First-principles data

ωB97M-V/SMD//B3LYP-D4 run on HF-mediated In–As bond scission in the InAs model cluster In(OH)2(H2O)-AsH2 in water, 3 extra explicit H2O, [etchant] = 1 M, incoming ligand coordinates to the metal first (remark: this method missed its lab check; includes the metal's uptake of water; the metal may hold too few waters) finished: electronic energy of the third transition state relative to the separated reactants (In-As breaks) = -38.7 kJ/mol
HSE06 run on monoclinic HfO2 (P21/c), C on O's site next to Ti on Hf's site, charge +1, spin 1/2, on the O site with 3 Hf at a mean 2.08 Å, about C1 symmetry, nucleus: O with 1 C at 1.39 Å, 1 Ti at 2.06 Å and 2 Hf at 2.34 to 2.56 Å, 1.39 Å from the atom with the most spin (remark: this charge is never the stable one) finished: net p spin on the atom (in its PAW sphere) = 0.077 electrons
r²SCAN+rVV10 run on isolated slab with 6 metal-atom layers built from bulk ferroelectric Pca21 Hf0.5Zr0.5O2 in the (100) orientation, c-axis polar, Hf and Zr planes alternating, 1×2 supercell, no adsorbates, 2 Sm replacing Hf plus 1 O vacancy per 51 Å² cell, dopants in the mid-film layers (remark: not checked against measurements; the doped film is only metastable) finished: mean effective coordination number of Sm = 6.15, mean bond length of Sm = 2.297 Å, mean Bader charge of Sm = 2.10 e, shortest distance from Sm to Sm = 3.66 Å, shortest distance from Sm to O vacancy = 2.01 Å, mean change in the bond vectors far from the dopants = 0.13 Å
r²SCAN on HSE06 geometries run on cubic Y2O3 (No. 206), N-N pair (N_O–N_O), charge +2, spin 1, about C2 symmetry, nucleus: O with 4 Y at 2.22 to 2.35 Å, 3.03 Å from the atom with the most spin, mean of 2 alike (remark: in a test radical the isotropic part was over 25% off the all-electron value) finished: isotropic ¹⁷O hyperfine coupling a = 0.76 MHz, axial ¹⁷O hyperfine coupling b (A∥ = a + 2b) = -0.13 MHz
r²SCAN run on Ta on a Sc site at the Σ3 (112)[1-10] symmetric tilt grain boundary of L1_2-ordered Al3Sc, Sc-site substitution at the loosest site, GB area per solute 1.64 nm² (remark: not checked against measurements) finished: segregation energy from a substitutional site in bulk Al3Sc (negative if bound) = -0.07 eV
r²SCAN+rVV10 run on tetragonal (P42/nmc) HfO2 with Pr on 18.8% of the cation sites and compensating vacancies on 4.69% of the O sites, stress-free, one quasi-random Hf26Pr6O61 cell (remark: the tetragonal cell is distorted, and is tetragonal only on average; nearer to cubic than to tetragonal) finished: mean Bader charge of Pr = 2.23 e, mean Bader charge of Hf = 2.72 e, mean Bader charge of O = -1.38 e
CCSD(T)//ωB97X-D3(BJ) run on gas-phase SiHCl3 activation by PtCl2(CO)2 through oxidative addition to yield PtH(SiCl3)Cl2(CO)2 (remark: the same calculation in ωB97M-V missed its lab check on activation energies; its basis overbinds saddles with such heavy atoms, so the barrier is probably too low) finished: activation enthalpy at 298 K (from separated reactants, singlet path) = 107.9 kJ/mol
r²SCAN+rVV10 run on amorphous porous organosilicate (SiCOH) with a 2:3 molar ratio of methyl groups to silicon (Si27C18O45H54 structural model), reaction Si-O + H2S → Si-SH + H-O of one molecule with one Si-O bond, one bond chosen as representative, 1.61 Å long, coordination 4 O at the attacked Si and 2 Si at the leaving O, angle at that O 149° (remark: this method missed its lab check on reaction energies; the glass is a bond-switching model) finished: free energy of reaction (each gas at 1 bar, 25 °C) = 1.62 eV, free energy of reaction (each gas at 1 bar, 400 °C) = 2.23 eV, free energy of reaction (each gas at 1 bar, 900 °C) = 3.00 eV
DD-r²SCAN run on beta-Ga2O3, Ca-Cl pair (Ca_Ga–Cl_O), energetically preferred configuration in each charge state (remark: the supercell may bias an open shell's anisotropy; not checked against measurements) finished: slope of the formation energy with tensile biaxial strain in the (001) plane (charge +1, Fermi level at the valence band top) = -328 meV/%, slope of the formation energy with tensile strain under uniaxial stress along [100] (charge +1, Fermi level at the valence band top) = -65 meV/%
r²SCAN+rVV10 run on clean (110) surface of molybdenum, band of the O-C stretch of CH3 bonded to O (one mode per cell) at the reacting site before the step OMe* → H2C=O* + H* (earlier: OMe is adsorbed alone), slab model with a cell area of 1.1 nm² finished: mean length of the stretching bonds = 1.438 Å, Cartesian force constant between the bond's two atoms (along the bond) = 17.3 eV/Å²
rev-vdW-DF2 run on a bilayer of BiTeCl (Te-Bi-Cl from the bottom) in AbC CaB stacking, sites lettered from the bottom, anions in capitals (remark: not checked against measurements) finished: electrostatic potential step (vacuum above minus below) = -2003.0 mV
r²SCAN run on MgZn3Se4 (P-43m), interstitial W, an ordered alloy (remark: this charge state isn't settled) finished: Bader charge of the W atom (defect charge 0) = 0.53 e, Bader charge of the W atom (defect charge -1) = 0.47 e
r²SCAN+rVV10 on rescaled PBEsol geometries run on Cu (No. 225), foreign Pb atom on the (111) crystal face, close-packed A step (square microfacet), unreconstructed vicinal (557) surface, terrace width 12.4 Å, one Pb per 7.6 Å of step length (remark: this method missed its lab check; sensitive to the k-mesh) finished: binding energy to the step (from its best terrace site to its best step site, positive if it gathers at steps) = 0.34 eV, change in the step energy per length (on moving the Pb from the terrace to the step) = -45 meV/Å, log10 of the ratio of its best step site's occupancy to its best terrace site's (dilute Boltzmann estimate at 25 °C) = 5.8, log10 of the ratio of its best step site's occupancy to its best terrace site's (dilute Boltzmann estimate at 200 °C) = 3.6, log10 of the ratio of its best step site's occupancy to its best terrace site's (dilute Boltzmann estimate at 400 °C) = 2.6
rev-vdW-DF2 run on reaction Ni(tmeda)Cl2* → Ni(tmeda)Cl* + Cl* on Ni/Si-terminated NiSi(111) precovered with 2.6 N(CH3)2 per nm², 1.54 nm² cell, tmeda: tetramethylethylenediamine (remark: this method missed its lab check on clean surfaces' barriers; an adsorbed state may be short-lived; the barrier may be too high, as the path starts above the reactants' lowest state) finished: activation barrier from the adsorbed reactant = 0.57 eV
HSE06 at r²SCAN's lattice run on hexagonal GaN, Mn-Si pair (Mn_Ga–Si_Ga), charge +1, Cs symmetry, local vibrational mode: the 2nd highest of 8 (remark: may lie within the host's longitudinal optical band) finished: harmonic wavenumber = 788 cm-1
r²SCAN+rVV10 run on β-Si3N4(0001) with 6.0 NH2 and 6.0 NH per nm², band of the C-C stretch of CH3 bonded to C (the 3rd highest in wavenumber of 3 such; 2 modes per cell) at the reacting site after the step N-H* + Mo(NtBu)2(NMe2)2 → N-Mo(NtBu)2(NMe2)* + HNMe2, 1.5 nm² cell (remark: not checked against measurements; the product may have lower forms) finished: infrared intensity (per cell, field normal to the surface) = 0.5 km/mol
HSE06-D3(BJ)//r²SCAN+rVV10 run on clean (111) surface of bixbyite Sc2O3, reaction Sc* + 3 CH3COOH(g) → Sc vacancy holding 3 H + Sc(CH3COO)3(g) at a top Sc atom (originally bonded to 5 O), in-plane supercell area: 1.67 nm2 (remark: r2SCAN+rVV10 missed its lab check on which materials etch) finished: overall reaction energy per atom removed = -0.52 eV
PBEsol on r²SCAN+rVV10 geometries run on shorted metal-ferroelectric-metal structure of Pca2_1 Hf0.5Zr0.5O2(001) with W(110) as top and bottom electrodes, N = 8 cation planes, ordered solid solution, bcc W coherently strained to the film, abrupt single-domain slab, P measured from cubic Fm-3m fluorite, one monolayer of Pt in place of the top electrode's first plane, polarized away from the top interface (remark: the same calculation in HSE06 missed its lab check; an electrode reconstructed) finished: electron barrier (interface that the polarization points away from) = 1.97 eV, electron barrier (interface that the polarization points toward) = 1.78 eV, hole barrier (interface that the polarization points away from) = 2.05 eV, hole barrier (interface that the polarization points toward) = 2.25 eV
PBE0-D3(BJ)//ωB97X-D3(BJ) run on gas-phase dissociative electron attachment e⁻ + WCl4(OiPr)2 → WCl3(OiPr)2⁻ + Cl (remark: not checked against measurements) finished: thermochemical threshold energy at 0 K = 0.48 eV
TASK run on vacancy on the Si site near the interface of SiO2 and relaxed Si0.5Ge0.5 (001), 1.8 Å into the Si0.5Ge0.5 from interface 2, at a site bonded to 1 Ge + 1 O + 2 Si (remark: one site in one model; not converged with the cell's size; the same calculation in HSE06 missed its lab check) finished: transition level above valence band of Si0.5Ge0.5 (0/-1) = 0.10 eV, transition level above valence band of Si0.5Ge0.5 (-1/-2) = 0.65 eV
RPBE//rev-vdW-DF2 run on dissociation SiH2Cl2* → SiH2Cl* + Cl* on the mixed Ru/Si-terminated RuSi(110) surface (CsCl structure) precovered with 6.2 CO per nm², periodic surface cell of 0.97 square nanometres (remark: the reactant is unbound in this method, so this means little) finished: activation barrier from the adsorbed reactant = 1.00 eV
HSE06 on r²SCAN geometries run on amorphous In-Ga-Zn oxide (In:Ga:Zn = 1:3:6), Zn atom (bonded to 5 O; 3.21 Å from the defect) at an O vacancy (charge 0; the missing O was bonded to 1 Ga and 3 Zn; nearest metals Zn at 1.5 Å, Ga at 2.2 Å, Zn at 2.4 Å, Zn at 2.6 Å and Ga at 3.1 Å) (remark: such values missed their lab check; a learned potential made the glass; it may ionize in a larger cell) finished: quadrupole coupling C_Q of ⁶⁷Zn = 13.4 MHz
ωB97X-D3(BJ) run on gas-phase protolytic release of MeCpH from (MeCp)Rh(chd) by CH3CH2OH, leaving Rh(CH3CH2O)(chd), MeCpH: 1-methylcyclopentadiene, chd: 1,3-cyclohexadiene finished: reaction entropy at 298 K and 1 bar = 20.4 J/(mol K), zero-point contribution to the reaction enthalpy = -2.6 kJ/mol
r²SCAN run on amorphous In-Ga-Zn-O (In:Ga:Zn = 10:1:1), In atom (bonded to 5 O; to 6 O without the defect; 2.25 Å from the defect) at an O vacancy with one H 2.5 Å away (charge -1; as H on metal; the missing O was bonded to 2 In and 1 Ga; the metals nearest to the vacant site are In at 1.4 Å, Ga at 1.6 Å, In at 2.2 Å, In at 3.2 Å and In at 3.5 Å) (remark: not checked against measurements; a learned potential made the glass; metals trap two of the electrons, and in HSE06 such forms are almost never as stable as charge +1; without the cell's charged background, about 0.2 eV higher per unit of positive charge; with the core hole its sign may differ) finished: initial-state In 1s binding-energy shift (relative to its element's mean in the defect-free film) = 0.47 eV, initial-state In 1s binding-energy shift (relative to the same atom without the defect) = 0.41 eV